Computed values

H_i defect in amorphous In-Mg oxide, cation ratio In:Mg = 5:1 (145-atom supercell, sample 6, E_F at the CBM, referenced to ½H2) was studied in HSE06 hybrid DFT (remark: a learned potential made the glass; not checked against measurements; the trap may ionise in a larger cell; includes a lasting rearrangement of the glass), where its formation energy at the most stable site (charge -1, as a hydroxyl beside two trapped electrons) equals 0.40 eV. An ordered monolayer of the alkene C12H7F17 (Ge-H* + R-CH=CH2 → Ge-CH2CH2R*, R = 1H,1H,2H,2H-perfluorodecyl) on H-terminated Ge(111) (one H per surface Ge atom) (3.61 × 10¹⁴ molecules/cm², 2 per cell) was studied in rev-vdW-DF2, where its number of gauche bonds in the tails equals 0 per cell, its mean number of bonds to the surface equals 1 per molecule and its mean bond length from the molecule's C to the surface's Ge equals 2.00 Å. A Ga vacancy defect (VGa) in hexagonal gallium nitride (overall spin moment 2 μB when the defect charge is -1, 1 μB when it is -2) was studied in r2SCAN meta-GGA (remark: the carrier moves to other atoms on the way, and a lower barrier may exist; such barriers missed their lab check, and real ones can be far lower), where its classical capture barrier from the configuration-coordinate curves (electron capture at charge -1) equals 0.56 eV and its Marcus capture barrier (electron capture at charge -1) equals 0.33 eV. Within DD-PBE0 on HSE06 geometries, the B-vacancy pair (BSi–VO) in hafnon (hafnium silicate) (charge 0, spin 1/2, about Cs symmetry, nucleus: B with 3 O at 1.39 Å, part of the defect, 4.13 Å from the atom with the most spin) is found to have an isotropic ¹¹B hyperfine coupling a of -1.15 MHz, an axial ¹¹B hyperfine coupling b (A∥ = a + 2b) of 1.22 MHz, a quadrupole coupling eQVzz/h of ¹¹B of 3.40 MHz and a net spin on the atom (in its Voronoi cell) of 0.073 electrons. An O atom (bonded to 1 In and 2 Ga; 2.44 Å from the defect) at an O vacancy (charge +2; the missing O was bonded to 1 In, 1 Ga and 1 Zn; nearest metals Zn at 1.8 Å, In at 2.3 Å, Ga at 2.5 Å, Ga at 3.5 Å and In at 4.0 Å) in amorphous InGaZnO4 of low density (5.24 g/cm³) was studied in r2SCAN meta-GGA (remark: such values missed their lab check; a learned potential made the glass; includes a lasting rearrangement of the glass), where its quadrupole coupling C_Q of ¹⁷O equals 6.38 MHz and its field-gradient asymmetry η equals 0.34. Within harmonic transition-state theory on r²SCAN+rVV10//rev-vdW-DF2, the reaction SiH3N(CH3)2* → SiH2N(CH3)2* + H* on Si-terminated tetragonal MoSi2(112) precovered with 1.8 C6H6 per nm² (1.65 nm² cell) (remark: the same calculation in rev-vdW-DF2 missed its lab check on clean surfaces' barriers; an adsorbed state may be short-lived; the barrier may be too high, as the path starts above the reactants' lowest state; may be too fast, as any rise to the separated fragments isn't counted) is found to have a log10 of the forward rate constant in s⁻¹ (200 °C) of 6.4, a log10 of the forward rate constant in s⁻¹ (300 °C) of 7.7 and a log10 of the forward rate constant in s⁻¹ (400 °C) of 8.6. a wurtzite ZnO (0001) slab model (space group P63mc, 6 cation layers, no substrate) (2×2 slab, Cl⁻ on the positive side and H⁺ on the negative side, each at a coverage of 4 per 36 Å²) was studied in one-shot HSE06 on r²SCAN+rVV10 orbitals and geometries (remark: not checked against measurements; includes the effect of the field from its faces' net charge), where its excess energy per surface area (mean of both faces, relative to the crystal and free HCl at 0 K) equals 0.540 J/m² and its energy relative to the bulk wurtzite (P63mc) phase and free HCl at 0 K equals 101.5 meV per cation. Within r²SCAN on HSE06 geometries, B on Mg's site next to B on Mg's site in MgO (Fm-3m) (charge -1, spin 1/2, about C2v symmetry, nucleus: O with 5 Mg at 1.91 to 2.06 Å, 2.54 Å from the atom with the most spin, mean of 2 alike) (remark: in a test radical the isotropic part was over 25% off the all-electron value) is found to have an isotropic ¹⁷O hyperfine coupling a of -107 MHz and an axial ¹⁷O hyperfine coupling b (A∥ = a + 2b) of -12.8 MHz.